Calculated properties

With r2SCAN+D4, we obtain for a (0001)-oriented surface of trigonal Sb₃TeSe₂ (P-3m1, #164) a surface energy per unit area of 0.1 J m-2. With r²SCAN, we obtain for the (101) surface of RbAlO2 (I-42d) a surface energy per unit area of 1.1 J m-2.